cubic LAO | hybrid DFT (HSE06) | heat of formation: -3.4 eV/atom; vs expt.: La2Al2O6 (R-3c): formation enthalpy = -3588 kJ/mol (298 K)
SrGa2As2 (R-3m) | r2SCAN+rVV10 | atomic volume: 24 Å³/atom
BaSc$_2$O$_4$ (C2/c) | DFT (r2SCAN) | compression modulus: 129 GPa
TaV$_2$C (Cmcm) | DFT (r2SCAN) | shear modulus: 164 GPa | elastic modulus: 410 GPa
LuAP (LuAlO$_3$) (Pnma) | hybrid DFT (HSE06) | calculated band gap: 7.8 eV
Sr$_4$Ca$_{11}$CuO$_{16}$ (I4/mmm), (100) surface | DFT (r2SCAN) | surface energy per unit area: 0.6 J m⁻²
HfNi6Si4 (R-3m), (01-12) surface | DFT (r2SCAN) | r2SCAN molecular adsorption energy of NH$_3$: -0.58 eV
Sr$_7$ZnTi$_{12}$O$_{32}$ (Cm) | hybrid DFT (HSE06) | atomic volume: 13 Å³/atom
Sc$_5$Sb$_4$S (I4/mmm), (112) surface | DFT (r2SCAN) | surface energy per unit area: 0.6 J m⁻²
L12 Cu3Au (Pm-3m), (110) surface | RPBE | surface energy per unit area: 1.1 J m⁻²
Hf3ZrO (Cm) | DFT (r2SCAN) | particle elongation (Gibbs–Wulff construction): 1.02 | ECS flatness: 1.03 | average surface energy of the equilibrium crystal shape: 1.924 J m⁻² | nanoparticle formation energy (size 5 nm): -0.859 eV/atom | sphericity (Wulff construction): 0.94
Mn$_6$GaGe (P-6m2) | DFT (r2SCAN) | theoretical density: 7.09 g/cc | energy above the lowest-energy combination of other phases: 31 meV atom⁻¹ | energy of cohesion: 3.39 eV/atom | DOS at the Fermi level: 0.63 per eV per atom